Simulation summary

r²SCAN+rVV10 run on AlN(10-10) surface without adsorbates, neutral Sb atom on N's site, periodic surface cell, 1.23 nm² finished: mean length of the Sb atom's bonds to the host (in the sixth atomic layer) = 2.52 Å
DD-r²SCAN run on α-Al2O3 (R-3c), Ta on Al's site, net spin 0 μB at charge +2 and 1 μB at charge +1 (remark: such values missed their lab check) finished: vertical emission energy if radiative (electron capture at charge +2) = 3.53 eV, vertical photoionization energy (electron release from charge +1) = 6.12 eV, vertical emission energy if radiative (hole capture at charge +1) = 4.03 eV, vertical photoionization energy (hole release from charge +2) = 6.62 eV
LC-ωPBE run on Si DB with two Si and one O nearest neighbours near the interface of Si(001)/SiO2/HfO2:Al, 0.4 Å into the Si from interface 4, the lower (001) face of Si against SiO2, total charge 0, reaction: Si• + H2 → Si-H + H (remark: one path at one site in one model; the released atom ends up bonded, not free; an end point may not be fully relaxed; the path dips below its start; the reactants have a lower arrangement; the same calculation in HSE06 missed its lab check) finished: energy of the initial state relative to the neutral dangling bond alone and H2 in the gas = 0.25 eV
DLPNO-CCSD(T)/CBS//B3LYP-D4 plus ωB97M-V/SMD solvation run on reaction HF + Si(OH)3(OGeF3) → Si(OH)4 + GeF4 in aqueous solution, 1 M in pure H2O, no dissociation, no explicit solvent waters (remark: checked against only a few measurements; the continuum hydrates HF too weakly) finished: Gibbs energy of reaction at 25 °C = -2.5 kJ/mol
r²SCAN run on amorphous phase of In-Ga-Zn-O with 2:3:1 cation stoichiometry, In atom (bonded to 5 O; 3.10 Å from the defect) at interstitial H (charge +1; as a hydroxyl; nearest metals Ga at 2.5 Å, In at 2.6 Å, In at 2.8 Å, In at 2.8 Å and In at 3.1 Å) (remark: such values missed their lab check, which had only other elements; a learned potential made the glass) finished: quadrupole coupling C_Q of ¹¹⁵In = -194 MHz, field-gradient asymmetry η = 0.26
PBEsol ΔSCF on r²SCAN geometries run on baddeleyite-type hafnium oxide, lutetium on the hafnium site next to niobium on the hafnium site, charge 0, atom: Lu with 7 O at 2.13 to 2.31 Å, part of the defect (remark: such values missed their lab check, which had only other elements) finished: core-level Lu 4d binding-energy shift (relative to Lu on Hf's site at charge -1) = 0.31 eV
rev-vdW-DF2 run on amorphous SiO2 with a surface fluorine concentration of 4.1 at./nm², band of the Si-F stretch of F bonded to Si (4 modes per cell), supercell cross-section 1.5 nm² (remark: one small patch, and a learned potential made the glass) finished: mean length of the stretching bonds = 1.586 Å
transition-state theory on RPBE with PBEsol's prefactor run on single Zr adatom at an A step (with a square microfacet) of Ru(0001) (remark: the same calculation in r2SCAN+rVV10 missed its lab check on barriers) finished: rate per path of descending the step by a hop (25 °C) = 51 s⁻¹, rate per path of descending the step by a hop (100 °C) = 6900 s⁻¹, rate per path of descending the step by a hop (250 °C) = 1.8e+06 s⁻¹, rate per path of descending the step by a hop (400 °C) = 4.1e+07 s⁻¹
PBEsol on r²SCAN+rVV10 geometries run on (La, Li) co-doped BaTiO3 perovskite (1 La and 1 Li on Ba sites per 8 f.u.), lowest-energy configuration found, zero stress, space group P4mm, pseudocubic axes with a ≤ b ≤ c (remark: this method missed its lab check) finished: optical permittivity along a = 6.30, optical permittivity along b = 6.30, optical permittivity along c = 5.57
PBE0-D4//rev-vdW-DF2 run on sublimation Ti2(iPr-amd)2Cl6(s) → Ti2(iPr-amd)2Cl6(g), P21/c molecular crystal with 2 formula units in the primitive unit cell (remark: the same calculation in rev-vdW-DF2 missed its lab check on differences between like compounds) finished: static sublimation energy (no vibrations) = 161.0 kJ/mol, sublimation enthalpy at 298 K = 157.9 kJ/mol, D4 dispersion part of the static sublimation energy = 156.5 kJ/mol
HISS run on interstitial C near the interface of SiO2 on the polar faces of 4H-SiC (model 3), 0.6 Å into the amorphous SiO2 from interface 2, the C face, (000-1), of 4H-SiC against SiO2, bonded to 1 C + 1 O at charge +2, bonded to 1 C + 1 H + 1 O + 1 Si at charge -2 (remark: one site in one model; includes a wider rearrangement of the stack; the defect moves or rebonds away from this site; the same calculation in HSE06 missed its lab check) finished: transition level above valence band of 4H-SiC (0/-2) = 3.65 eV
ωB97X-D3(BJ) run on the reactant complex of the gas-phase ligand exchange TaCp(CO)4 + Al(CH3)3 → Ta(CH3)(CO)4 + Al(CH3)2Cp, singlet finished: Al-C distance (bond that the reaction forms) = 4.53 Å, Al-C Mayer bond order (bond that the reaction forms) = 0.00
r²SCAN run on amorphous Ga-Zn-O with Ga:Zn = 2:1, Ga atom (bonded to 4 O; 3.75 Å from the defect) at an O vacancy (charge +2; the missing O was bonded to 2 Ga and 1 Zn; nearest metals Zn at 2.2 Å, Ga at 2.7 Å, Ga at 3.3 Å, Ga at 3.5 Å and Zn at 3.5 Å) (remark: not checked against measurements; a learned potential made the glass; without the cell's charged background, about 0.2 eV higher per unit of positive charge; with the core hole its sign may differ) finished: initial-state Ga 1s binding-energy shift (relative to its element's mean in the defect-free film) = -0.29 eV, initial-state Ga 1s binding-energy shift (relative to the same atom without the defect) = -0.09 eV
r²SCAN run on amorphous In-Zn-O with In:Zn = 1:5, In atom (neighbours O at 2.15, 2.16, 2.21, 2.22, 2.26 and 2.31 Å; nearest metal Zn at 2.98 Å; 5.68 Å from the defect) at an O vacancy holding one H (charge 0; as H on metal; the missing O was bonded to 1 In and 3 Zn; nearest metals Zn at 1.9 Å, Zn at 2.2 Å, Zn at 2.2 Å, In at 2.7 Å and Zn at 3.1 Å) (remark: a learned potential made the glass; it may ionize in a larger cell; this form is never the stable one in HSE06) finished: net s spin on the atom (in its PAW sphere) = 0.002 electrons, net p spin on the atom (in its PAW sphere) = 0.000 electrons, net d spin on the atom (in its PAW sphere) = 0.000 electrons
DD-PBE0 on HSE06 geometries run on aluminum nitride (AlN), scandium on the aluminum site next to a nitrogen vacancy, charge +2, spin 1/2, about Cs symmetry, nucleus: Al with 4 N at 1.86 to 1.91 Å, 6.17 Å from the atom with the most spin, mean of 2 alike (remark: the isotropic part lacks core polarization) finished: isotropic ²⁷Al hyperfine coupling a = 5.82 MHz, axial ²⁷Al hyperfine coupling b (A∥ = a + 2b) = 0.59 MHz
LAK on r²SCAN geometries run on amorphous form of In2O3, In atom (bonded to 6 O; to 5 O without the defect; 3.45 Å from the defect) at an O vacancy (charge +2; the missing O was bonded to 3 In; nearest metals In at 2.2 Å, In at 2.3 Å, In at 2.4 Å, In at 3.1 Å and In at 3.2 Å) (remark: such values missed their lab check, which had only other elements; a learned potential made the glass) finished: quadrupole coupling C_Q of ¹¹⁵In = 253 MHz